With DFT (PBEsol), we obtain for magnetite (Fe3O4) (remark: doubtful) a lowest zone-centre optic mode frequency (negative when imaginary) of 175.4 cm^-1.
With r²SCAN+D3(BJ), we obtain for ScPS2Se2 [C2] a lowest zone-centre optic mode frequency (negative when imaginary) of 67.34 cm^-1.